Simulation summary

Compound, Symmetry, Theory, Result
monoclinic CrTiTe4, "C2/m, #12", r²SCAN+rVV10, elastic constant C46 -8.5 GPa
rhombohedral Hf2TaMn9, "R-3m, #166", r2SCAN, "unsigned on-site spin magnetic moment (Hf, w/ SOC) 0.18 Bohr magnetons"